CaRbBrI<sub>2</sub> [P2<sub>1</sub>/m, monoclinic], Br-site S (SBr), substitution level 1/6
functional: r2SCAN+D3(BJ)-ATM
remark: doubtful: the result may have an error that comes from the set-up or the analysis
maximum local spin moment: 0.733 μ_B

Ta-Pd-Al compound TaPd<sub>5</sub>Al<sub>4</sub> [P4/mmm, tetragonal], (110)-oriented surface, 6.3 Å thick film
functional: r2SCAN
work function: 4.7 eV

Sr-Mg-Zn compound SrMg<sub>2</sub>Zn<sub>2</sub> [I4/mmm, tetragonal], (100)-oriented surface, 11.0 Å thick film
functional: optB88-vdW
remark: doubtful: it includes the strain energy of another functional's geometry
γ<sub>surf</sub>: 0.8 J/m²

γ-PbCsI<sub>3</sub> [Pnma, orthorhombic]
functional: r2SCAN
hole effective mass (harmonic mean over directions): 0.997 m0